Simulation summary

Within B2GP-PLYP-D3(BJ)//ωB97X-D3(BJ), the gas-phase dissociative electron attachment e⁻ + BMe2Et → BMeEt + CH3⁻ (remark: not checked against measurements) is found to have a thermochemical threshold at 0 K of 4.35 eV.